First-principles data

With DFT (PBEsol), we obtain for the (11-20) surface of Hf2PtNiSi2 (space group R3m) (4.2 Å film) a conduction band minimum below the vacuum level of 3.86 eV.